Simulation summary

Within ωB97M-V//ωB97X-D3(BJ), the gas-phase dissociative ionization e⁻ + AlCl2(iPr-amd) → AlCl2⁺ + iPr-amd + 2 e⁻ (iPr-amd: N,N'-diisopropylacetamidinato) (remark: not checked against measurements) is found to have a thermochemical threshold energy at 0 K of 13.25 eV.

Within r²SCAN-D4//ωB97X-D3(BJ), Cr(CO)4⁻ formation from gaseous Cr(CO)4(N2) by electron-induced dipolar dissociation with loss of N2⁺ (remark: not checked against measurements) is found to have a thermochemical threshold energy at 0 K of 14.60 eV.

Within ωB97M-V//ωB97X-D3(BJ), the gas-phase dissociative ionization e⁻ + CoCp(C4H6) → Co(C4H6) + Cp⁺ + 2 e⁻ (ligand: butadiene) (remark: not checked against measurements; the double hybrid and the other functionals disagree; a ground state's spin is unsure) is found to have a thermochemical threshold energy at 0 K of 12.17 eV.

the gas-phase ion-pair formation e⁻ + WO2(NMe2) → WO2⁻ + NMe2⁺ (rearranged) + e⁻ was studied in PBE0-D3(BJ)//ωB97X-D3(BJ) (remark: not checked against measurements), where its thermochemical threshold energy at 0 K equals 8.10 eV.

the gas-phase dissociative ionization e⁻ + NbF5(PMe3) → NbF5 + PMe3⁺ + 2 e⁻ was studied in ωB97M-V//ωB97X-D3(BJ) (remark: not checked against measurements), where its thermochemical threshold energy at 0 K equals 8.93 eV.

the gas-phase ion-pair formation e⁻ + FeCpCl → FeCl⁺ + Cp⁻ + e⁻ was studied in CCSD(T)//ωB97X-D3(BJ) (remark: not checked against measurements), where its thermochemical threshold energy at 0 K equals 10.22 eV.

the reaction LaCl3(CO)(g) + e⁻ → LaCl2(CO)(g) + Cl⁻(g) was studied in B2GP-PLYP-D3(BJ)//ωB97X-D3(BJ) (remark: not checked against measurements), where its thermochemical threshold energy at 0 K equals 1.49 eV.

Within ωB97M-V//ωB97X-D3(BJ), the gas-phase dissociative ionization e⁻ + Pd(OH)(Me-amd) → Pd(Me-amd) + OH⁺ + 2 e⁻ (Me-amd: N,N'-dimethylacetamidinato) (remark: not checked against measurements) is found to have a thermochemical threshold energy at 0 K of 15.83 eV.

the gas-phase dissociative ionization e⁻ + SiCl2(py) → SiCl(py) + Cl⁺ + 2 e⁻ (py: pyridine) was studied in CCSD(T)//ωB97X-D3(BJ) (remark: not checked against measurements), where its thermochemical threshold energy at 0 K equals 17.02 eV.

the gas-phase ion-pair formation e⁻ + TeMe(NHtBu) → TeMe⁻ + NHtBu⁺ (rearranged) + e⁻ was studied in PBE0-D3(BJ)//ωB97X-D3(BJ) (remark: not checked against measurements), where its thermochemical threshold energy at 0 K equals 5.31 eV.

the gas-phase dissociative ionization e⁻ + NiMe2(tmeda) → NiMe2⁺ + tmeda + 2 e⁻ (tmeda: tetramethylethylenediamine) was studied in B2GP-PLYP-D3(BJ)//ωB97X-D3(BJ) (remark: not checked against measurements; spin-contaminated), where its thermochemical threshold energy at 0 K equals 10.03 eV.

the gas-phase dissociative electron attachment e⁻ + BMe2(NC4H8) → BMe2⁻ + NC4H8 (ligand: pyrrolidino) was studied in CCSD(T)//ωB97X-D3(BJ) (remark: not checked against measurements), where its thermochemical threshold energy at 0 K equals 5.20 eV.

Within PBE0-D3(BJ)//ωB97X-D3(BJ), Cl⁻ formation by electron-impact ion-pair dissociation of TiCl4(THF) vapour, with TiCl3(THF)⁺ as the counter-ion (thf: tetrahydrofuran) (remark: not checked against measurements) is found to have a thermochemical threshold energy at 0 K of 6.51 eV.

the gas-phase dissociative ionization e⁻ + SbCl2(NHtBu) → SbCl2⁺ + NHtBu + 2 e⁻ was studied in CCSD(T)//ωB97X-D3(BJ) (remark: not checked against measurements), where its thermochemical threshold energy at 0 K equals 11.04 eV.

Within B2GP-PLYP-D3(BJ)//ωB97X-D3(BJ), the gas-phase dissociative ionization e⁻ + Ti(NHMe)(NMe2)3 → Ti(NMe2)3⁺ + NHMe + 2 e⁻ (remark: not checked against measurements) is found to have a thermochemical threshold energy at 0 K of 9.09 eV.

Within ωB97M-V//ωB97X-D3(BJ), the gas-phase dissociative ionization e⁻ + TiPh(OMe)3 → Ti(OMe)3⁺ + Ph + 2 e⁻ (remark: not checked against measurements) is found to have a thermochemical threshold energy at 0 K of 9.54 eV.

Within ωB97M-V//ωB97X-D3(BJ), the gas-phase dissociative electron attachment e⁻ + Si(OMe)3(dmp) → Si(OMe)3⁻ + dmp (dmp: 3-dimethylaminopropyl) (remark: not checked against measurements) is found to have a thermochemical threshold energy at 0 K of 2.61 eV.

the gas-phase dissociative electron attachment e⁻ + WHEt5 → WHEt4 + C2H5⁻ was studied in B2GP-PLYP-D3(BJ)//ωB97X-D3(BJ) (remark: not checked against measurements), where its thermochemical threshold energy at 0 K equals 1.98 eV.

the gas-phase dissociative ionization e⁻ + SbMe2Ph → SbMe2 + Ph⁺ + 2 e⁻ was studied in B2GP-PLYP-D3(BJ)//ωB97X-D3(BJ) (remark: not checked against measurements), where its thermochemical threshold energy at 0 K equals 11.19 eV.

the gas-phase dissociative ionization e⁻ + SiCl3(iPr-amd) → SiCl2(iPr-amd) + Cl⁺ + 2 e⁻ (iPr-amd: N,N'-diisopropylacetamidinato) was studied in r²SCAN-D4//ωB97X-D3(BJ) (remark: not checked against measurements), where its thermochemical threshold energy at 0 K equals 17.38 eV.

the gas-phase dissociative electron attachment e⁻ + NbCl5(SMe2) → NbCl4(SMe2) + Cl⁻ was studied in PBE0-D3(BJ)//ωB97X-D3(BJ) (remark: not checked against measurements), where its thermochemical threshold energy at 0 K equals -0.67 eV.

the gas-phase dissociative ionization e⁻ + CoH(cod) → Co(cod)⁺ + H + 2 e⁻ (cod: 1,5-cyclooctadiene) was studied in PBE0-D3(BJ)//ωB97X-D3(BJ) (remark: not checked against measurements; the double hybrid and the other functionals disagree; a ground state's spin is unsure), where its thermochemical threshold energy at 0 K equals 7.86 eV.

the gas-phase dissociative ionization e⁻ + VCl3(OtBu) → VCl2(OtBu)⁺ + Cl + 2 e⁻ was studied in B2GP-PLYP-D3(BJ)//ωB97X-D3(BJ) (remark: not checked against measurements), where its thermochemical threshold energy at 0 K equals 11.19 eV.

Within B2GP-PLYP-D3(BJ)//ωB97X-D3(BJ), the gas-phase dissociative ionization e⁻ + Nb(SiMe3)F4 → NbF4⁺ + SiMe3 + 2 e⁻ (remark: not checked against measurements) is found to have a thermochemical threshold energy at 0 K of 10.27 eV.